Crystal & Space group & System & Method & Remark & Mean density of states in a window of roughly ±0.4 eV centred on EF [states/eV per atom] \\
\hline
Ge2SbAuTe5 & P3m1 & - & r²SCAN & - & 0.495 \\
Ga3AsSb2 & P3m1 & neutral O interstitial, under +3% of biaxial strain in the (0001) plane ({111} on the underlying cubic axes), 24-atom cell & rSCAN & doubtful & 0.030 \\
Mo3B2 & P4/mbm & neutral H interstitial, 30-atom cell & r2SCAN+D3(BJ) & - & 0.477 \\
AlCrB3 & Cm & - & r²SCAN & - & 0.220 \\
ScZrGa2Ge2 & C2 & Hf substituting for Sc, 1 in 6 & vdW-DF-cx & - & 0.422 \\
MoNbS4 & C2/m & - & PBE+D3(BJ) & doubtful & 0.449 \\
TaAgS3 & Cmcm & - & GGA-PBE & - & 0.060 \\
Ge2Ti2Te5 & P-3m1 & - & LDA+SOC & - & 0.675 \\